MACE-MPA-0 (machine-learned potential) run on rhombohedral Sr₄SnTe₅ [R-3m] finished: wavenumber of the lowest-lying optical phonon at the Brillouin zone centre (negative if imaginary) = 28.18 cm^-1
optB88-vdW run on cubic CuZnBi [F-43m] finished: wavenumber of the lowest-lying optical phonon at the Brillouin zone centre (negative if imaginary) = 87.77 cm^-1
PBEsol run on ScNbCo4 [F-43m], +1% biaxial strain in the (110) plane finished: wavenumber of the lowest-lying optical phonon at the Brillouin zone centre (negative if imaginary) = 75.62 cm^-1
r2SCAN run on rhombohedral CsLaO₂ [R3m] finished: wavenumber of the lowest-lying optical phonon at the Brillouin zone centre (negative if imaginary) = 42.12 cm^-1, mean κ_lat (T = 300 K) = 4.276 W/(m K), κL perpendicular to c at 300 K = 4.978 W/(m K), κL along the c axis at 300 K = 2.871 W/(m K), mean κ_lat of the monoisotopic crystal at T = 300 K = 4.276 W/(m K)
PBEsol run on rhombohedral MgHg₃SeTe₃ [R3m] finished: wavenumber of the lowest-lying optical phonon at the Brillouin zone centre (negative if imaginary) = 16.50 cm^-1
r2SCAN run on CuGa3P2Te2 [P-4m2] finished: wavenumber of the lowest-lying optical phonon at the Brillouin zone centre (negative if imaginary) = 50.85 cm^-1
SevenNet-l3i5 (machine-learned potential) run on tetragonal K₂SeCl₄ [I4/mmm], using the K₂TeCl₄ cell parameters finished: wavenumber of the lowest-lying optical phonon at the Brillouin zone centre (negative if imaginary) = 47.66 cm^-1
GFN1-xTB (tight binding) run on B3N2P [P3m1] finished: wavenumber of the lowest-lying optical phonon at the Brillouin zone centre (negative if imaginary) = 238.1 cm^-1